DFT results

CaMg₂Cu₂Si₂ in R3̄m by HSE06 → calculated band-gap energy 0.00 eV
HfRhIn in P6̄2m by r²SCAN → bulk modulus of elasticity 150 GPa
NdFeSi in P4/nmm by r²SCAN (remark: metallic, and in good metals electrons carry most of the heat) → Pugh's ratio B/G 2.01, longitudinal wave velocity 4.51 km s⁻¹, shear-wave speed c_s 2.46 km s⁻¹, average elastic wave velocity v_m 2.75 km s⁻¹, Debye temperature θ_D 303 K, minimum lattice thermal conductivity κ_min 0.72 W m-1 K-1
ordered TiBr₁.₅Cl₁.₅ in Pm by r2SCAN+U+rVV10 shifted to the HSE06 gap → n(589 nm) at 16° from the a axis 1.99, RI at 589 nm (45° from the c axis) 2.08, refractive index n_b at 589 nm 2.26
Zr2RuAu in P4/mmm by r²SCAN → Zr 4d partial density of states at the Fermi level per eV per Zr atom 1.00, Ru 4d partial density of states at the Fermi level per eV per Ru atom 0.41, Au 5d partial density of states at the Fermi level per eV per Au atom 0.14
K2UCl5 in Pnma by r2SCAN+U → average Bader volume of K 21.0 Å^3, average Bader volume of U 21.4 Å^3, average Bader volume of Cl 32.5 Å^3
K₂UOS₃ in Immm by r2SCAN+rVV10 → U–O nearest-neighbor distance 2.08 Å, U–S nearest-neighbor distance 2.48 Å, K–S nearest-neighbor distance 3.18 Å
Ir2FeSi in P4/mmm by r²SCAN → ρ × λ (worst axis) 83.8 ×10⁻¹⁶ Ω m²